Si dangling bond (backed by three C) with As in place of the Si near the interface of nitrided SiO2 on the polar faces of 4H-SiC, 0.7 Å deep on the 4H-SiC side of interface 1, nitrided SiO2/Si-face 4H-SiC(0001) by hybrid DFT (HSE06) (remark: one site in one model) → total spin magnetization in charge state 0 0.00 μB, closest-neighbor bond length of the As atom, to C, charge state 0 2.019 Å, atomic charge of As in the intrinsic atomic orbital basis, charge state 0 0.57 e
interstitial H near the interface of SiO2 on Si(001), 1.2 Å into the Si from interface 1, bonded to 2 Si at charge +1, bonded to 1 Si at charge -1 by hybrid DFT (HSE06) (remark: one site in one model) → total spin magnetization in charge state 0 1 μB, closest-neighbor bond length of the H atom, to Si, charge state 0 1.494 Å, atomic charge of H in the intrinsic atomic orbital basis, charge state 0 -0.17 e, largest Hirshfeld-projected spin on any one atom, an Si atom, charge state 0 0.46 μB
V_O + S near the interface of m-HfO2(001) on amorphous SiO2, interface 1, 0.2 Å deep in the monoclinic HfO2 by hybrid DFT (HSE06) (remark: one site in one model; the defect moves or rebonds away from this site) → total spin magnetization in charge state +2 0.00 μB, closest-neighbor bond length of the S atom, to O, charge state +2 1.750 Å, atomic charge of S in the intrinsic atomic orbital basis, charge state +2 0.05 e